Calculated properties

At the HISS level, defect complex of an oxygen vacancy and an added fluorine atom near the a-HfO₂/a-InGa₃Zn₂O₈ heterointerface (in the amorphous HfO₂, 0.1 Å away from interface 2) (remark: one site in one model; shallow levels aren't counted) shows a stable charge across the gap of amorphous InGa3Zn2O8 of 1 e.

At the HSE06 level, interstitial H near the interface of amorphous Al2O3 on amorphous InGa3Zn2O8 (0.9 Å into the amorphous InGa3Zn2O8 from interface 1, bonded to 1 O at charge +1, bonded to 1 Ga + 1 Zn at charge -1) (remark: one site in one model; shallow levels aren't counted) shows a stable charge across the gap of amorphous InGa3Zn2O8 of 1 e.